Crystal & Space group & Case & Theory & Result \\
\hline
InNb$_{2}$O$_{4}$F$_{2}$ & I4$_{1}$/amd & - & r2SCAN meta-GGA & ρ 4.51 g cm⁻³; energy relative to the most stable decomposition products 223 meV/atom; cohesive energy E$_{c}$ 5.68 eV per atom; Fermi-level density of states 0.30 per eV per atom \\
CaHf(BO$_{3}$)$_{2}$ & R$\bar{3}$ & - & r2SCAN meta-GGA & total magnetic moment per atom 0.0 Bohr magnetons per atom \\
rock salt InTe & - & (100) facet & r2SCAN+rVV10 & specific surface energy 0.4 J/m2 \\
Sc6N5 & C2/m & - & r2SCAN meta-GGA & compression modulus 175 GPa \\
(ClF$_{2}$)(AsF$_{6}$) & C2/c & (100) facet & r2SCAN+rVV10 & specific surface energy 0.1 J/m2 \\
CsKMgBr$_{2}$Cl$_{2}$ & Pmc2$_{1}$ & - & r2SCAN meta-GGA & heat of formation -2.0 eV per atom \\
YbRu$_{2}$Ir$_{2}$Sb$_{12}$ & C2/m & - & r2SCAN meta-GGA & heat of formation -0.4 eV per atom \\
CaO2 & I41/acd & - & r2SCAN+rVV10 & compression modulus 105 GPa \\